## calcium oxide, ε_biax = -1.2% in the (110) plane
HSE12 results
calculated band gap: 5.77 eV
measured: unstrained CaO (Fm-3m): band gap = 6.9 eV (direct, from optical data)

## AlGa3Co4 [R-3m], pressure: 4.5 GPa
HSEsol results
near-Fermi-level density of states (DOS, window half-width ≈ 0.2 eV): 0.239 states/eV per atom

## YbNaO2 [R-3m]
DFT-PBEsol results
volume per atom: 13.0 Å^3/atom

## Na2AuAsS4 [Pmn21]
DFT-PBEsol results
calculated smallest direct gap: 0.764 eV

## ScYO4 [Cm], ε_biax = +1% in the (001) plane
DFT-HSE06 results
longest center-to-vertex distance in the O coordination polyhedron: 2.260 Å
perpendicular strain ε⊥ along the (001) normal: -0.994 %

## AuGaGeSe4 [I-4]
r2SCANh results
volume per atom: 24.8 Å^3/atom

## Al4CoTi2 [Cm]
DFT-PBEsol results
formation energy: -0.31 eV/atom

## Al4InRu5 [P4/mmm]
DFT (LDA) results
volume per atom: 13.6 Å^3/atom

## Al2Ga5InP2As6 [Fmm2], ε_biax = -1.5% in the (001) plane
DFT-r2SCAN results
hole effective mass (harmonic mean over directions): 0.185 mₑ
ΔE vs. the undeformed cell: 4.141 meV/atom
average in-plane stress (σxx + σyy)/2 (tensile > 0): -1.920 GPa

## Al2PtRu2IrMn2 [P-4m2]
SevenNet-0 (machine-learned potential) results
incompressibility: 226 GPa

## NbTaCaBaO6 [F-43m]
PBEsol+DMFT results
largest screened d-shell local moment in the paramagnetic phase: 0.314 μ_B
max. d-shell μ_inst: 1.566 μ_B
m*/m_band: 1.242

## LaTa2Fe3 [P4/mmm], spins ferromagnetic
DFT-PBEsol results
formation energy: -0.04 eV/atom